Simulation summary

| Formula | Space group | Case | Theory | Remark | Result |
|---|---|---|---|---|---|
| Ni$_{3}$TiSi$_{4}$ | Pmc2$_{1}$ | - | vdW-DF-cx | - | density of electronic states g(E) within roughly 0.4 eV on either side of the Fermi level 0.441 states/eV per atom |
| Ca2Pd3Sb | P63/mmc | - | r2SCAN meta-GGA | - | mean atomic volume 20.1 Å3/atom |
| beta-platinum dioxide(001) slab | - | 7.9 Å thick film | LAK | - | WF 5.81 eV |
| HgCd$_{2}$S$_{2}$Te(100) slab | I-4m2 | 10.8 Å thick film | sX-LDA | - | computed smallest valence-to-conduction band gap at the same k-point 1.207 eV |
| Sn$_{6}$PdPt$_{2}$(10-10) slab | P-3m1 | 3.9 Å thick film | r2SCAN meta-GGA | - | density of electronic states g(E) within roughly 0.2 eV on either side of the Fermi level 0.415 states/eV per atom |
| CuBaPS$_{4}$ | I-4 | - | r²SCAN+SOC | doubtful: it includes the strain energy of another functional's geometry | formation energy -0.99 eV per atom |
| Au$_{3}$Lu | - | (100) thin film, thickness: approx. 7 Å | MVS | doubtful | density of electronic states g(E) within roughly 0.2 eV on either side of the Fermi level 0.374 states/eV per atom |
| Cu$_{3}$Ag$_{2}$Pt | Pmmm | - | SevenNet-0 (machine-learned potential) | - | frequency of the lowest Γ-point optical mode (negative values denote imaginary frequencies) 42.61 cm-1 |
| Ge$_{2}$Si$_{3}$C$_{2}$ | Cm | point defect V$_\text{C}^{×}$ (site 2 of 4), 42-atom cell, chemical potentials of the pure elements | HSE06 hybrid DFT | doubtful: it includes the strain energy of another functional's geometry | formation energy -0.24 eV |
| Sn2Ge2SSe7 | Pm | neutral H interstitial, 24-atom cell, from the pure elements | r²SCAN+D3(BJ) | - | formation energy 0.14 eV |
| Al$_{2}$CuAgS$_{4}$ | I-42m | - | r²SCAN+D3(BJ)-ATM | - | electron band mass 0.25 m₀ |
| Sn$_{3}$Ge$_{2}$SiN$_{8}$ | R3m | point defect V$_\text{N}^{×}$ (site 3 of 4), 56-atom supercell | HSE06 hybrid DFT | doubtful | total spin magnetic moment of the cell 1 μB |
| TiZrMgO$_{5}$ | Cm | point defect V$_\text{Zr}^{×}$ (site 2 of 2), 48-atom supercell | HSE06 hybrid DFT | doubtful: a hybrid seldom loses a moment, so this one has probably kept a false state from its start | computed maximum gap around the Fermi energy 2.579 eV; computed energy separation between the highest filled and lowest empty states 2.579 eV; total spin magnetic moment of the cell 0.000 μB; largest on-site spin moment 0.769 μB |
| BaSbAsO6 | P312 | neutral H interstitial, 27-atom cell | DSH | - | computed energy separation between the highest filled and lowest empty states 3.277 eV; total spin magnetic moment of the cell 1 μB; largest on-site spin moment 0.258 μB |
| CaCr2HfO6 | R3 | - | MVS | - | largest on-site spin moment 2.813 μB |
| MnIr3Al2 | P-3m1 | (10-10) surface, 7.3 Å film | HSE06 hybrid DFT | doubtful | WF 4.66 eV |
| T-yttrium tantalate | - | - | HSE06 hybrid DFT | - | absorption edge at α = 10 μm⁻¹ 6.503 eV; 589 nm reflectivity 11.31 %; optical constant n at 589 nm 2.013; k (589 nm) 0.000; optical constant n at 193 nm 2.700; k (193 nm) 0.102 |
| rhombohedral AlBiO$_{3}$ | - | point defect Au$_\text{Al}$, site fraction 1/8 | GGA-PBEsol | - | computed maximum gap around the Fermi energy 1.170 eV; computed energy separation between the highest filled and lowest empty states 0.584 eV |
| VMo$_{2}$ZrS$_{8}$ | Imm2 | point defect In$_\text{Mo}$, site fraction 1/4 | r²SCAN+D3(BJ) | - | substitutional energy 4.42 eV |
| Pb$_{2}$K$_{2}$AsSb(11-20) slab | P3m1 | 6.6 Å thick film | HSE06 hybrid DFT | - | ⟨d$_{NN}$⟩ 2.999 angstrom; z$_{max}$ − z$_{min}$ of the slab's atomic positions 5.876 angstrom; shortest nearest-neighbor distance 2.669 angstrom |
| Ni$_{3}$Pd$_{3}$Co$_{2}$ | Cm | point defect Ni$_\text{Pd}^{×}$ (next to 4 Co, 5 Ni and 3 Pd), 24-atom cell, chemical potentials of the pure elements | HSE06 hybrid DFT | doubtful: it includes the strain energy of another functional's geometry | formation energy -0.02 eV |
| Ga$_{4}$In$_{4}$Se$_{7}$Te | Pm | - | DD-r²SCANH | - | computed maximum gap around the Fermi energy 1.559 eV; computed energy separation between the highest filled and lowest empty states 1.559 eV |
| CsCl$_{2}$(100) slab | I4/mmm | 9.4 Å thick film | DFT-LDA | - | computed smallest valence-to-conduction band gap at the same k-point 2.073 eV |
| NaCs$_{3}$S$_{2}$ | P-4m2 | - | PET-MAD-S 1.6 (machine-learned potential) | - | mean atomic volume 40.8 Å3/atom |